With AK13, we obtain for Ti₃Si₅C₈ (space group P3m1) a calculated minimum direct energy gap of 1.076 eV.
With mTASK, we obtain for matlockite-type bismuth oxybromide (biaxially strained by -4.5% in the (001) plane) a calculated minimum direct energy gap of 4.822 eV. In experiments on unstrained BiOBr (P4/nmm), the smallest direct gap is 3.0 eV (293 K, optical absorption).
With PBE0, we obtain for zinc-blende CdS (space group F-43m) a calculated minimum direct energy gap of 2.631 eV. In experiments on it, the band gap is 2.42 eV (sphalerite, 298 K).
Calculations on Sn6SSeTe4 (space group Cm) (on the lattice of Pb6SSeTe4) with vdW-DF-C09 yield a calculated minimum direct energy gap of 0.386 eV.
Calculations on CoCl₃ (cobalt(III) chloride) (space group C2/m) with QSGW yield a calculated minimum direct energy gap of 4.678 eV and a median of the optical transition energies of 8.862 eV.
With r2SCAN, we obtain for HgZn3S4 (space group R3m) a calculated minimum direct energy gap of 1.236 eV.
With HSE06, we obtain for CsNa₂As (space group Pmmn) a calculated minimum direct energy gap of 0.789 eV.
With LDA, we obtain for CsY5S8 (space group C2/m) (-2.4% biaxial strain in the (001) plane) a calculated minimum direct energy gap of 2.021 eV.
Calculations on LiLa2O3H (space group Immm) (+1.5% shear strain between [100] and [010]) with PBEsol yield a calculated minimum direct energy gap of 2.631 eV.
Calculations on C16H6S6 (space group C2/c) (at 3 GPa) with DD-r²SCANH yield a calculated minimum direct energy gap of 2.520 eV.
Calculations on pyrite-type platinum diphosphide with rSCAN yield a calculated minimum direct energy gap of 1.718 eV.
Calculations on C3H5N9 (space group P-1) (at 4.5 GPa) with LDA yield a calculated minimum direct energy gap of 2.993 eV.